DFT results

Sb substituting for Si in SiS2 (space group P21/c) (1 in 12) was studied in SevenNet-0+D3(BJ) (machine-learned potential), where its ΔE<sub>sub</sub> equals 1.87 eV.

Mg on the Mn site in orthorhombic BiMnO<sub>4</sub> (space group #65) (1 out of 4) was studied in OFR2 (remark: doubtful: it includes the strain energy of another functional's geometry), where its ΔE<sub>sub</sub> equals -0.85 eV.

Sc on the Zr site (13-fold site) in monoclinic Co<sub>2</sub>Si<sub>4</sub>Zr<sub>3</sub> (space group #12) (1 out of 9) was studied in r2SCAN+SOC, where its ΔE<sub>sub</sub> equals 0.01 eV.

Within r2SCAN meta-GGA, Bi on the Ge site (next to 5 Ge, 2 Ta and 3 W) in orthorhombic Ge<sub>6</sub>Ta<sub>2</sub>W (space group #21) (1 out of 24) is found to have a ΔE<sub>sub</sub> of 2.51 eV.

Sn substituting for In in Mg3In (space group P63/mmc) (1 in 12) was studied in r2SCAN+rVV10 (remark: doubtful), where its ΔE<sub>sub</sub> equals -0.04 eV.

Within r2SCAN meta-GGA, Se on the N site in monoclinic zinc cyanamide (space group #5) (1 out of 16) is found to have a ΔE<sub>sub</sub> of 2.53 eV.

Ti on the Lu site (site 2 of 3) in monoclinic LuO<sub>3</sub>Y (space group #8) (1 out of 6) was studied in r2SCAN meta-GGA, where its ΔE<sub>sub</sub> equals 2.50 eV.

Within DFT (PBEsol), Ge substituting for Bi in ScTl2BiS4 (space group P2/m) (1 in 4) is found to have a ΔE<sub>sub</sub> of 0.68 eV.

Si substituting for C (site 1 of 2) in C (space group R-3m) (1 in 64) was studied in optB88-vdW (remark: doubtful: it includes the strain energy of another functional's geometry), where its ΔE<sub>sub</sub> equals 3.74 eV.

Zn on the Ni site in rhombohedral CoNi<sub>2</sub>Sn<sub>4</sub> (space group #166) (1 out of 8) was studied in HSE06 hybrid DFT, where its ΔE<sub>sub</sub> equals 0.79 eV.

Within MACE-MPA-0 (machine-learned potential), Zn on the Ag site in monoclinic AgAu<sub>3</sub>La<sub>4</sub> (space group #6) (1 out of 4) is found to have a ΔE<sub>sub</sub> of 0.02 eV.

Within DFT (PBEsol), La substituting for Sc (14-fold site) in Sc3Se (space group Pnma) (1 in 24) is found to have a ΔE<sub>sub</sub> of 0.35 eV.

Within r2SCAN meta-GGA, As on the Te site (site 3 of 5) in triclinic iridium ditelluride (1 out of 30) is found to have a ΔE<sub>sub</sub> of 0.33 eV.

Mn on the Si site (site 3 of 3) in beta′-Mg<sub>9</sub>Si<sub>5</sub> (1 out of 10) was studied in r2SCAN meta-GGA, where its ΔE<sub>sub</sub> equals 2.13 eV.

Within optB86b-vdW, vanadium on the Nb site in tetragonal Nb<sub>2</sub>O<sub>7</sub>Sr<sub>3</sub> (space group #139) (1 out of 4) (remark: doubtful: it includes the strain energy of another functional's geometry) is found to have a ΔE<sub>sub</sub> of -0.36 eV.

Within r2SCAN meta-GGA, Ca on the Mg site in tetragonal AuInMg<sub>2</sub> (space group #123) (1 out of 16) is found to have a ΔE<sub>sub</sub> of -0.50 eV.